When the Zn$_{La}$ defect in hexagonal La$_2$O$_3$ in P-3m1 (charge -2, spin 1/2, about Cs symmetry, nucleus: La with 7 O at 2.38 to 2.74 Å, 5.51 Å from the atom with the most spin, mean of 2 alike) is calculated with PBEsol on HSE06 geometries (remark: this charge is never the stable one; the isotropic part lacks core polarization), the ¹³⁹La isotropic hyperfine coupling constant is 31.2 MHz and the axial component T of the ¹³⁹La A-tensor (A∥ = a$_{iso}$ + 2T) is 1.21 MHz.